monoclinic HfO2 (P21/c), interstitial Hf, charge -1, spin 1/2, about C1 symmetry, nucleus: O with 4 Hf at 2.14 to 2.28 Å, 3.55 Å from the atom with the most spin by r²SCAN on HSE06 geometries -> quadrupole coupling eQVzz/h of ¹⁷O 0.39 MHz, net spin on the atom (in its Voronoi cell) 0.042 electrons
α-quartz SiO2 (P3221), Mg on Si's site next to N on O's site, charge +1, spin 1, about C1 symmetry, nucleus: O with 2 Si at 1.60 to 1.64 Å, 2.82 Å from the atom with the most spin by r²SCAN on HSE06 geometries -> quadrupole coupling eQVzz/h of ¹⁷O -5.93 MHz, net spin on the atom (in its Voronoi cell) 0.009 electrons